Calculated properties

BEEF-vdW predicts that an Au1 Li2 Sn2(001) slab (#141) (t_film = 14.7 Å) has a work function of 4.02 eV.

GGA-PBEsol predicts that a Fe1 Ga4 Rh5(101) slab (#123) (t_film = 11.7 Å) has a mean density of states in a window of roughly ±0.2 eV centred on EF of 0.467 states/eV per atom, a spin polarisation in the vicinity of the Fermi level of -23.65 % and a largest local spin magnetic moment μ_spin of 3.210 μB.

HSE predicts that Si substituting for As (site 5 of 5) in In6AlP2As5 (R3m) (20% Si) has a theoretical electronic gap between occupied and empty levels of 0.000 eV.

GGA-PBEsol gives RuIr2Co9 (P-6m2) a bulk modulus B0 of 253 GPa.